Simulation summary

NaTl2NpBr6 (space group P21/c)
functional: r2SCAN+U
Br 4p PDOS per atom integrated over occupied states: 5.4
occupied Br 4p band center relative to the valence band maximum: -2.36 eV

Tl2PtBrCl5 (space group I4mm, #107)
functional: r2SCAN+rVV10
Tl 6s PDOS per atom integrated over occupied states: 2.0
occupied Tl 6s band center relative to the valence band maximum: -2.77 eV
Tl 6p PDOS per atom integrated over occupied states: 0.7
Pt 5d PDOS per atom integrated over occupied states: 8.0
occupied Pt 5d band center relative to the valence band maximum: -3.58 eV
Br 4p PDOS per atom integrated over occupied states: 5.2

Ti2MnSi2 (space group P4/mbm, #127)
functional: DFT-r2SCAN
magnitude of e²qQ/h at the Mn site: 2.38 MHz
max. NQR freq. (Mn): 0.714 MHz
silicon electric field gradient (Vzz): 1.52 ×10²¹ V/m²
η of the EFG at Si: 0.90

KAgIrF6 (space group P312)
functional: DFT-r2SCAN
fluorine electric field gradient (Vzz): 15.8 ×10²¹ V/m²
η of the EFG at F: 0.33

RhPdPt4 (space group Fddd)
functional: DFT-r2SCAN
saturation magnetization: 0.33 T
spin polarization at EF: 0.0 %

CaNiF5 (space group P21/c, #14)
functional: r2SCAN+U
m*_DOS (electrons): 12 m0
effective density of states in the conduction band at 300 K: 9.9e+20 cm^-3
energy separation to the next conduction band of the same spin: 0.04 eV
effective mass (holes): 3.6 m0
density of states effective mass of holes: 9.6 m0
hole effective density of states (Nv) at 300 K: 7.5e+20 cm^-3

Ca2Pt3Sb (space group R-3m, #166)
functional: DFT-r2SCAN
reflectivity (450 nm): 58 %
reflectivity (550 nm): 61 %
reflectivity (633 nm): 65 %
reflectivity (650 nm): 65 %

ZrNi9Sn2 (space group P4/mmm, #123)
functional: DFT-r2SCAN
total DOS at the Fermi energy calculated with SOC: 0.32 per eV per atom

Zn3CoO4 (space group Pmn21)
functional: r2SCAN+U
largest magnetic moment from the spin density integrated over an atomic sphere: 2.50 Bohr magnetons
relative energy of the lowest-lying non-altermagnetic spin structure (lowest altermagnet taken as zero): -1.1 meV per magnetic atom

C7H12O6 (space group P21, #4)
functional: r2SCAN+rVV10
conduction-band effective mass: 8.30 m0

CuZr4Te8 (space group F-43m, #216)
functional: r2SCAN+rVV10
volume: 30 Å³/atom

Tl2In2CrCl6 (space group C2/m, #12)
functional: r2SCAN+U+rVV10
energy offset ΔE to the next same-spin valence band: 0.41 eV